DFT results

URbCs2Se4 in No. 10 by r²SCAN+rVV10 shifted to the HSE06 gap -> refractive index at long wavelengths 2.23, electronic permittivity 4.96, refractive index at 589 nm 2.46, birefringence at long wavelengths 0.247, birefringence at 589 nm 0.390, onset of direct absorption at 1 per μm 1.88 eV
OsIBr3 in No. 9 by r²SCAN+rVV10 shifted to the HSE06 gap -> refractive index at long wavelengths 3.42, electronic permittivity 11.7, refractive index at 589 nm 2.12, birefringence at long wavelengths 0.994, birefringence at 589 nm 1.500, onset of direct absorption at 1 per μm 0.99 eV
Cu2SiS3 in Cmc21 by r²SCAN shifted to the HSE06 gap -> refractive index at long wavelengths 2.66, electronic permittivity 7.07, refractive index at 589 nm 2.87, birefringence at long wavelengths 0.100, birefringence at 589 nm 0.164, onset of direct absorption at 1 per μm 2.80 eV
K2BiScTe4 in P2/m by r²SCAN+rVV10 shifted to the HSE06 gap -> refractive index at long wavelengths 2.98, electronic permittivity 8.89, refractive index at 589 nm 3.88, birefringence at long wavelengths 0.449, birefringence at 589 nm 1.206, onset of direct absorption at 1 per μm 2.17 eV
ZnSO4 in Cmcm by r²SCAN shifted to the HSE06 gap -> refractive index at long wavelengths 1.69, electronic permittivity 2.85, refractive index at 589 nm 1.70, birefringence at long wavelengths 0.019, birefringence at 589 nm 0.018, Abbe number 76; vs lab value: ZnSO4 (zincosite): refractive index = 1.669 (at 589 nm)
Rb2P2S6 in No. 71 by r²SCAN+rVV10 shifted to the HSE06 gap -> refractive index at long wavelengths 2.07, electronic permittivity 4.29, refractive index at 589 nm 2.16, birefringence at long wavelengths 0.199, birefringence at 589 nm 0.244, Abbe number 14
FeK2P2O6 in No. 12 by r²SCAN+U shifted to the HSE06 gap -> refractive index at long wavelengths 1.71, electronic permittivity 2.92, refractive index at 589 nm 1.73, birefringence at long wavelengths 0.008, birefringence at 589 nm 0.006, Abbe number 50
Co3La2SrO9 in No. 2 by r²SCAN+U shifted to the HSE06 gap -> refractive index at long wavelengths 2.79, electronic permittivity 7.76, refractive index at 589 nm 3.62, birefringence at long wavelengths 0.201, birefringence at 589 nm 0.642, onset of direct absorption at 1 per μm 1.73 eV